First-principles data

An ordered alloy with Sn on 1 of 16 Ge sites in Ge (Fd-3m) (neutral Ge15Sn supercell, space group R3m, uniaxial tension along [111], all other stress components relaxed) was studied in r2SCAN, where its strain energy (at 15% tensile strain) equals 177.3 meV/atom, its strain energy (at 17.5% tensile strain) equals 225.3 meV/atom and its strain energy (at 20% tensile strain) equals 272.9 meV/atom.
Within HSE06 on r²SCAN+rVV10 geometries, (Zn, Hf)-codoped w-Al0.75Sc0.25N with Zn on 4.17% and Hf on 4.17% of cation sites (stress-free, single Al32Sc12Hf2Zn2N48 special quasirandom structure, lowest-barrier path found without constraints for polarization reversal in 48 formula units) is found to have a computed band gap (at the transition state) of 4.0 eV.
Hf on La's site next to interstitial H in hexagonal La2O3 (P-3m1) (charge 0, at a 4-fold site of O, Cs symmetry, local vibrational mode: the 2nd highest of 5) was studied in r2SCAN, where its isotope shift of the harmonic wavenumber (D in place of the defect's H) equals -241.8 cm-1 and its harmonic H/D wavenumber ratio (D in place of the defect's H) equals 1.354.
Within RPBE, vacancy-mediated vanadium diffusion on the Ni sublattice in fcc Ni (path: the lowest for long-range travel) (remark: this method missed its lab check) is found to have a lowest principal value of the saddle's elastic dipole less the ground state's orientation average (positive if it expands the crystal) of -1.1 eV, a middle principal value of the saddle's elastic dipole less the ground state's orientation average (positive if it expands the crystal) of 0.2 eV and a highest principal value of the saddle's elastic dipole less the ground state's orientation average (positive if it expands the crystal) of 7.5 eV.